Within rev-vdW-DF2, a neutral Se antisite on the Mo site (site 1 of 3) in WMo3Se8 [Pmm2, No. 25] (periodic cell with 24 atoms) (remark: doubtful: the moment doesn't fit the electron count, so bands are partly filled on this k-mesh) is found to have a total magnetization of the cell of 0.619 μ_B and a largest local spin magnetic moment μ_spin of 0.197 μ_B.
A neutral vacancy on the Al sublattice in InAlP2 [P3m1, No. 156] (periodic cell with 36 atoms) was studied in r2SCAN meta-GGA (remark: doubtful: the moment doesn't fit the electron count, so bands are partly filled on this k-mesh), where its total magnetization of the cell equals 1.487 μ_B and its largest local spin magnetic moment μ_spin equals 0.170 μ_B.
Within DFT (PBEsol), a neutral Zn vacancy (site 3 of 5) in CdZn5O6 [P3m1] (48-atom cell) (remark: doubtful: the moment doesn't fit the electron count, so bands are partly filled on this k-mesh) is found to have a total magnetization of the cell of 1.358 μ_B and a largest local spin magnetic moment μ_spin of 0.286 μ_B.
Ni-site Al in NiCu2 [Fm-3m, No. 225] (substitution level 1/8) was studied in r2SCAN meta-GGA (remark: doubtful: the moment doesn't fit the electron count, so bands are partly filled on this k-mesh), where its total magnetization of the cell equals 1.296 μ_B and its largest local spin magnetic moment μ_spin equals 0.145 μ_B.
A neutral vacancy on the Rb sublattice in cubic RbMgF3 (periodic cell with 35 atoms) was studied in DFT (PBE), where its total magnetization of the cell equals 1 μ_B and its largest local spin magnetic moment μ_spin equals 0.055 μ_B.
Within BLYP, a neutral vacancy on the Li sublattice (site 1 of 2) in Li2TaNbO6 [R3, No. 146] (periodic cell with 40 atoms) is found to have a total magnetization of the cell of 1 μ_B and a largest local spin magnetic moment μ_spin of 0.097 μ_B.
Within DFT-LDA, K-site Ba (site 2 of 2) in K2MoO4 [P-1, No. 2] (substitution level 1/8) is found to have a total magnetization of the cell of 0.954 μ_B and a largest local spin magnetic moment μ_spin of 0.500 μ_B.
Within DFT (PBE), Sb-site Sn (site 2 of 2) in a sheet of Bi2Sb2SeSTe4 (substitution level 1/4) (remark: doubtful: the moment doesn't fit the electron count, so bands are partly filled on this k-mesh) is found to have a total magnetization of the cell of 0.548 μ_B and a largest local spin magnetic moment μ_spin of 0.066 μ_B.